Computed values

Sn2TcO6 (Pbcn), (010) surface by r²SCAN => surface energy σ 1.6 J m-2
yttrium gallium nitride Y₄GaN₅ (Cmc2₁) by r²SCAN => ΔHf -1.6 eV/atom
copper iron oxide CuFe₃O₆ (Ia3̄) by HSE => magnetization M 0.0 Bohr magnetons per atom
rocksalt beryllium oxide by r²SCAN => bulk modulus K 261 GPa [lab value: BeO (wurtzite, P63mc): bulk modulus 220.1 GPa]
manganese scandium selenide Mn₂Sc₂Se₅ (C2/m) by r2SCAN+rVV10 => ΔHf -1.5 eV/atom
gadolinium molybdenum oxide Gd₂MoO₅ (P2₁/c) by r²SCAN => ΔHf -3.0 eV/atom
lithium barium boride LiBaB₈ (P4mm) by r²SCAN => ΔHf -0.4 eV/atom
monoclinic AlGaO₃ (C2/m) by r²SCAN => ΔE vs. competing phases 2 meV atom⁻¹
strontium yttrium tin nitride Sr₂YSnN₃ (P4₂/mcm) by r²SCAN => ΔHf -0.9 eV/atom
ordered W₀.₅Mo₀.₅S₄ (201̄) (Pc) by r2SCAN+D4 (remark: may be polar) => surface energy σ 0.6 J m-2
MnAl4N5 (I-4) by r²SCAN => bulk modulus K 196 GPa
tin selenide SnSe₇ (I4/mmm) by r2SCAN+rVV10 => ΔHf 0.1 eV/atom
GaSiAsO₅ (P1) by r2SCAN+rVV10 => density 4.04 g cm⁻³, atomisation energy per atom 5.33 eV/atom
Cu2SnO5 (P21/c) by r2SCAN+rVV10 => maximum local magnetic moment 0.89 μ_B, volume magnetization μ0M 0.00 T
Ni3RuSb3 (C2/m) by r2SCAN+rVV10 => magnetization M 0.0 Bohr magnetons per atom
AlInMgSiS₆ (P3₁) by HSE => computed band gap 3.4 eV
Zr-Nb-Mn compound ZrNbMn₄ (R3m), (101̄4) surface plane by r2SCAN+rVV10 => surface energy σ 2.4 J m-2
Zn2MoSiN4 (R3m) by r²SCAN => ΔHf -0.5 eV/atom
barium niobium oxide Ba₈Nb₇O₂₄ (P3m1) by r²SCAN => volume 14 Å^3/atom
B₂O₃ (boron oxide) (Cmcm) by r2SCAN+rVV10 => computed band gap 6.2 eV [lab value: B2O3 (amorphous): optical gap 7.2 eV (UV absorption edge)]
niobium nickel phosphide Nb₂Ni₃P₄ (P3̄m1) by r2SCAN+rVV10 => volume 14 Å^3/atom
Sn2(PO4)F (P-1) by r2SCAN+rVV10 => ΔE vs. competing phases 0 meV atom⁻¹
niobium palladium carbide Nb₃Pd₄C₃ (P4/nmm) by r²SCAN => density 9.54 g cm⁻³, ΔE vs. competing phases 97 meV atom⁻¹, atomisation energy per atom 6.21 eV/atom, electronic density of states at the Fermi level N(EF) 0.70 per eV per atom
Co₂B (dicobalt boride) (I4/mcm) by r2SCAN with spin-orbit coupling, self-consistent => self-consistent r2SCAN magnetocrystalline anisotropy constant K -2.09 MJ/m³, magnetocrystalline anisotropy energy (MAE) per magnetic atom from self-consistent r²SCAN calculations -0.168 meV
CrTeI (P41212) by r2SCAN+rVV10 => bulk modulus K 31 GPa
Ni-Pd compound Ni₂Pd₃ (I4/mmm) by r²SCAN => modulus of rigidity (G) 70 GPa, Young's modulus 188 GPa
CrCl₂ (chromium(II) chloride) (Cmc2₁) by r2SCAN+rVV10 => magnetization M 0.0 Bohr magnetons per atom
barium nickel selenide BaNi₃Se₄ (P2₁/m) by r²SCAN => magnetization M 0.0 Bohr magnetons per atom
Ge₂TcO₆ (011) (P2₁/c) by r²SCAN => surface energy σ 1.5 J m-2
platinum selenide Pt₂Se (P2₁/m) by r2SCAN+rVV10 => density 14.22 g cm⁻³, ΔE vs. competing phases 91 meV atom⁻¹, atomisation energy per atom 5.16 eV/atom, electronic density of states at the Fermi level N(EF) 0.88 per eV per atom
NO₂ (nitrogen dioxide) (Pnma), (001) surface plane by r2SCAN+rVV10 => E_vac − E_VBM 6.8 eV
Ni2TeO6 (P312) by r²SCAN => ΔHf -1.0 eV/atom